Ni5O6 [C2/m] | r2SCAN | V_avg (vs. Li, lower cutoff 0.05 V): 1.92 V | specific capacity Q for Li at potentials ≥ 0.05 V: 826 mAh/g | volume expansion on discharge to 0.05 V vs. Li metal: 88 %